First-principles data

Crystal	Space group	Method	Density [g/cc]	Energy above the convex hull of competing phases [meV atom⁻¹]
orthorhombic La2CoO4	Cmce	r²SCAN+U	6.83	13